First-principles data

According to rev-vdW-DF2, AuO₂ (gold dioxide) [Fmmm] has an electronic DOS in a window of about ±0.2 eV centered on the Fermi energy of 0.798 states/eV per atom and a Fermi velocity averaged over the Fermi surface of 2.386 10⁵ m/s. According to GGA-PBE, HgSiN2 [P3m1] (at 7.5 GPa) (remark: doubtful) has an electronic DOS in a window of about ±0.2 eV centered on the Fermi energy of 0.077 states/eV per atom. At the DFT-LDA level, YScBN₃ [I4mm] shows an electronic DOS in a window of about ±0.2 eV centered on the Fermi energy of 0.051 states/eV per atom. According to GGA-PBEsol, Co₂PtPd₂Ni₃ intermetallic [Pmm2] ([001]–[100] shear strain: +3%) has an electronic DOS in a window of about ±0.2 eV centered on the Fermi energy of 1.438 states/eV per atom, a degree of spin polarisation around E_F of -73.69 %, a maximum local spin moment of 1.871 μB, a strain-induced change in total energy of 4.391 meV/atom and a shear stress component of 3.844 GPa. At the GGA-PBEsol level, the hafnium titanium silicide HfTiSi₂ [P2₁/m] (ε_biax = +1.6% in the (001) plane, all other strains zero) shows an electronic DOS in a window of about ±0.2 eV centered on the Fermi energy of 0.281 states/eV per atom and a mean in-plane stress (negative in compression) of 5.639 GPa. According to revTPSS, Sc₃Mn₃Sn₂ intermetallic [P6̄m2] has an electronic DOS in a window of about ±0.2 eV centered on the Fermi energy of 0.796 states/eV per atom, a degree of spin polarisation around E_F of -40.16 % and a maximum local spin moment of 3.378 μB. At the r2SCAN meta-GGA level, NiAl₅ intermetallic [C2/m] (-4.5% axial strain in the [100] direction) shows an electronic DOS in a window of about ±0.2 eV centered on the Fermi energy of 0.321 states/eV per atom, a strain-induced change in total energy of 12.01 meV/atom and a uniaxial stress (+ tensile, − compressive) of -6.451 GPa. According to GGA-PBEsol, the platinum palladium silicide PtPdSi₂ [Pmn2₁] (-1.2% axial strain in the [100] direction) has an electronic DOS in a window of about ±0.2 eV centered on the Fermi energy of 0.236 states/eV per atom, a strain-induced change in total energy of 0.760 meV/atom and a uniaxial stress (+ tensile, − compressive) of -1.458 GPa. According to WC, Al₂Cu intermetallic [P3̄m1] (ε_biax = +4.5% in the (112̄0) plane, all other strains zero) has an electronic DOS in a window of about ±0.2 eV centered on the Fermi energy of 0.264 states/eV per atom and a Fermi velocity averaged over the Fermi surface of 10.31 10⁵ m/s. At the GGA-PBE level, Sn3SiGe2 [Imm2] (+2% biaxial strain in the (001) plane, other dimensions held) (remark: doubtful) shows an electronic DOS in a window of about ±0.2 eV centered on the Fermi energy of 0.122 states/eV per atom. At the DFT-LDA level, a freestanding sheet of ReMoS₂Se₂ (in-plane ε_xx = ε_yy = +0.5%) shows an electronic DOS in a window of about ±0.2 eV centered on the Fermi energy of 0.533 states/eV per atom. According to GGA-PBE, Pt₂GeSi [Pmc2₁] ([100]–[001] shear strain: +3%) has an electronic DOS in a window of about ±0.2 eV centered on the Fermi energy of 0.249 states/eV per atom, a strain-induced change in total energy of 2.217 meV/atom and a shear stress component of 1.482 GPa. At the GGA-PBE level, InAlAsSb [R3m] (with the lattice vectors of GaAlAsSb) shows an electronic DOS in a window of about ±0.2 eV centered on the Fermi energy of 0.033 states/eV per atom. At the GGA-PBEsol level, LiLaIn6 [P4/mmm] (+3% uniaxial strain along [110], other dimensions held) shows an electronic DOS in a window of about ±0.2 eV centered on the Fermi energy of 0.497 states/eV per atom. At the r2SCAN meta-GGA level, MgCuPCl [Pmm2] shows an electronic DOS in a window of about ±0.2 eV centered on the Fermi energy of 0.239 states/eV per atom and a Fermi velocity averaged over the Fermi surface of 4.883 10⁵ m/s. According to optB86b-vdW, Zr₃VC₂N₂ [R3m] has an electronic DOS in a window of about ±0.2 eV centered on the Fermi energy of 0.367 states/eV per atom.